compound  symmetry  theory  result
hexagonal Ga3Ge2Sc3Zn  No. 189  DFT-r2SCAN  colour CIELAB (L*) 79; colour CIELAB (a*) 1; colour CIELAB (b*) -1; colour CIELAB (C*) 1
rhombohedral Cl6Ga2InNp  No. 146  r2SCAN+rVV10  magnetisation 0.16 T
monoclinic Br6Cu2MnNa  No. 15  r2SCAN+U+rVV10  mean Bader basin volume (Na) 9.0 Å³; mean Bader basin volume (Cu) 14.9 Å³; mean Bader basin volume (Mn) 12.2 Å³; mean Bader basin volume (Br) 34.2 Å³
orthorhombic La2O6U  No. 71  DFT-r2SCAN  hole mass (along b) 1.5 m_e; hole mass (along a) 1.9 m_e; hole mass (along c) 10 m_e